1. Mn2HfSnO6 (space group R3): r2SCAN+U cell volume per atom 11.9 Å3/atom
2. C8H12CuN6O6S2 (space group P2_1/c): r2SCAN+rVV10 per-atom electron population of the occupied Cu(3d) states 9.3, centre of gravity of the occupied Cu 3d states with respect to the top of the valence band -2.29 eV, per-atom electron population of the occupied C(2p) states 2.7, centre of gravity of the occupied C 2p states with respect to the top of the valence band -5.05 eV, per-atom electron population of the occupied O(2p) states 4.5, centre of gravity of the occupied O 2p states with respect to the top of the valence band -3.72 eV
3. ScMgPd (space group P-62m): r²SCAN hyperbolic bandwidth 0.00 eV, mean imaginary dielectric constant ε₂ due to interband transitions at wavelengths of 800 to 2500 nm 43
4. Sc2HfTiN4 (space group P2/m): r²SCAN calculated band gap with SOC 0.00 eV